| Crystal | Case | Theory | Remark | Result |
|---|---|---|---|---|
| N substituting for O near the a-Al2O3/a-InGaZnO4 interface | at a depth of 6.5 Å in amorphous InGaZnO4 from interface 1 | DFT (r2SCAN) | one site in one model; one charge is only metastable; the glass itself may hold the carrier; includes a wider rearrangement of the stack; its depth differs with its charge; the same calculation in HSE06 missed its lab check | trap energy E_T − E_V for the +2/+1 transition, with respect to the a-InGaZnO4 valence band 1.58 eV; trap energy E_T − E_V for the +1/0 transition, with respect to the a-InGaZnO4 valence band 1.93 eV |
| W on Ga's site with added H near the interface of amorphous SiO2 on amorphous InGaZnO4 (model 2) | at a depth of 2.5 Å in amorphous InGaZnO4 from interface 1 | hybrid DFT (HSE06) | one site in one model; one charge is only metastable; the glass itself may hold the carrier; the passivant doesn't stay bonded at the defect; includes a wider rearrangement of the stack; an unsure charge correction; its depth differs with its charge; this method missed its lab check | trap energy E_T − E_V for the +4/+3 transition, with respect to the a-InGaZnO4 valence band 3.23 eV; trap energy E_T − E_V for the +4/+2 transition, with respect to the a-InGaZnO4 valence band 2.78 eV; trap energy E_T − E_V for the +2/+1 transition, with respect to the a-InGaZnO4 valence band 3.05 eV |